Calculations on AlGaIn₂Se₆ in P1, #1 with B1WC (remark: doubtful: it includes the strain energy of another functional's geometry) yield an alloy formation enthalpy from the Cc parent compounds InGaSe₃ and InAlSe₃ of 0.350 meV atom⁻¹.